Simulation summary

Calculations on ZnLiKTe2 (P3m1, trigonal) with r2SCAN (remark: doubtful) yield a direction-averaged optical dielectric constant of 5.470 and a long-wavelength refractive index n_∞ averaged over polarisation directions of 2.339.
With PBEsol, we obtain for Sc2NaRbS4 (P-6m2, hexagonal) (remark: without LO-TO splitting) a maximum zone-center phonon frequency (no LO-TO splitting) of 370 cm⁻¹.
Calculations on AuTi6Te2 (P-62m, hexagonal) with HISS yield a cell volume per atom of 18.0 Å³/atom.
With r²SCAN+rVV10, we obtain for AlGaIn2Sb4 (P-4m2, tetragonal) an effective mass of electrons of 0.03 m₀.